First-principles data

Crystal & Space group & Case & Method & Result \\
\hline
α-CaAlF5 & C2/c & - & r2SCAN & lattice thermal conductivity in its best direction at 300 K by the Boltzmann equation in r2SCAN 5.71 W/(m K) \\
Cu$_2$Ga$_2$SeS$_3$ & No. 5 & - & r2SCAN & lattice thermal conductivity in its best direction at 300 K by the Boltzmann equation in r2SCAN 9.87 W/(m K) \\
Al$_6$WO$_{12}$ & No. 148 & - & r2SCAN & lattice thermal conductivity in its best direction at 300 K by the Boltzmann equation in r2SCAN 7.16 W/(m K) \\
SiTeS & Pbam & temperature: 300 & r2SCAN+rVV10 & lattice thermal conductivity in its best direction at 300 K by the Boltzmann equation in r2SCAN 5.85 W/(m K); mean lattice thermal conductivity with one isotope of each element at 300 K by the Boltzmann equation in r2SCAN 2.42 W/(m K); share of the heat-carrying phonons' scattering that is by four-phonon collisions at 300 K by the Boltzmann equation in r2SCAN 35.4 %; free path beyond which half of the heat is carried at 300 K by the Boltzmann equation in r2SCAN 17.8 nm; lattice thermal conductivity along a at 300 K by the Boltzmann equation in r2SCAN 0.55 W/(m K); lattice thermal conductivity along b at 300 K by the Boltzmann equation in r2SCAN 0.58 W/(m K) \\
LiMgAlH6 & P321 & - & r2SCAN & lattice thermal conductivity in its best direction at 300 K by the Boltzmann equation in r2SCAN 11.87 W/(m K) \\
Hf3N4 & Fd-3m & - & r2SCAN & lattice thermal conductivity in its best direction at 300 K by the Boltzmann equation in r2SCAN 12.19 W/(m K) \\
PbGe$_3$Te$_4$ & No. 160 & - & r2SCAN+rVV10 & lattice thermal conductivity in its best direction at 300 K by the Boltzmann equation in r2SCAN 1.59 W/(m K) \\
RhAs$_2$ & No. 14 & - & r2SCAN & lattice thermal conductivity in its best direction at 300 K by the Boltzmann equation in r2SCAN 30.58 W/(m K) \\
chalcopyrite CuAlS2 & I-42d & temperature: 300 & r2SCAN & lattice thermal conductivity in its best direction at 300 K by the Boltzmann equation in r2SCAN 7.15 W/(m K); mean lattice thermal conductivity with one isotope of each element at 300 K by the Boltzmann equation in r2SCAN 7.10 W/(m K); share of the heat-carrying phonons' scattering that is by four-phonon collisions at 300 K by the Boltzmann equation in r2SCAN 14.0 %; free path beyond which half of the heat is carried at 300 K by the Boltzmann equation in r2SCAN 322.6 nm; lattice thermal conductivity along a at 300 K by the Boltzmann equation in r2SCAN 7.15 W/(m K); lattice thermal conductivity along b at 300 K by the Boltzmann equation in r2SCAN 7.15 W/(m K) \\
La2(CN2)NCl & Cmmm & - & r2SCAN & lattice thermal conductivity in its best direction at 300 K by the Boltzmann equation in r2SCAN 5.97 W/(m K) \\
YBiO$_3$ & No. 161 & - & r2SCAN & lattice thermal conductivity in its best direction at 300 K by the Boltzmann equation in r2SCAN 3.42 W/(m K) \\
KSrVO4 & P212121 & - & r2SCAN+rVV10 & lattice thermal conductivity in its best direction at 300 K by the Boltzmann equation in r2SCAN 1.92 W/(m K) \\